First-principles data

formula  space group  case  functional  remark  result
alpha-Al2O3  R-3c  As on Al's site, charge -1, spin 1/2, about C3 symmetry  HSE06 hybrid DFT  -  spin population summed over all Al atoms 0.02 electrons; spin population summed over all As atoms 0.65 electrons; spin population summed over all O atoms 0.33 electrons
2H-aluminium nitride  -  P$_{\mathrm{N}}$, +1 charge state, S = 1/2, near-C3v symmetry  PBEsol on HSE06 geometries  -  spin population summed over all Al atoms 0.13 electrons; spin population summed over all N atoms 0.43 electrons; spin population summed over all P atoms 0.43 electrons
diamond cubic elemental silicon  -  V$_{\mathrm{Si}}$–Al$_{\mathrm{Si}}$, paramagnetic S = 1/2 center, net charge 0, roughly C2h geometry  DD-PBE0 on HSE06 geometries  sensitive to the k-mesh  spin population summed over all Al atoms 0.02 electrons; spin population summed over all Si atoms 0.98 electrons